According to r²SCAN, GaNbGe (Cmcm) has a r2SCAN resistivity of a square wire of width 8 nm at room temperature of 32.7 micro-ohm cm.
At the r²SCAN level, Al2Cu3Y (Cmmm) shows a r2SCAN resistivity of a square wire of width 8 nm at room temperature of 20.2 micro-ohm cm.
At the r²SCAN level, NiCo2LaB2 (Cmmm) shows a r2SCAN resistivity of a square wire of width 8 nm at room temperature of 14.5 micro-ohm cm.
At the r²SCAN level, Cd2Pd2Sr (I4/mmm) shows a r2SCAN resistivity of a square wire of width 8 nm at room temperature of 24.3 micro-ohm cm.